DFT results

We ran PET-OMat-S (machine-learned potential) on BaRh₃Ni₂ (P6/mmm, hexagonal) and found that its elastic constant C44 is 61.17 GPa, its Poisson's ratio (Hill average) is 0.323, its longitudinal speed of sound in a polycrystal is 4.545 km/s, its transverse speed of sound in a polycrystal is 2.322 km/s and its elastic Debye temperature is 299.9 K.

We ran GFN1-xTB (tight binding) on In₅GaP₅As (P3m1, trigonal) and found that its elastic constant C44 is 21.13 GPa, its Poisson's ratio (Hill average) is 0.333, its Vickers hardness (empirical estimate) is 3.750 GPa, its longitudinal speed of sound in a polycrystal is 4.615 km/s, its transverse speed of sound in a polycrystal is 2.309 km/s and its elastic Debye temperature is 260.5 K.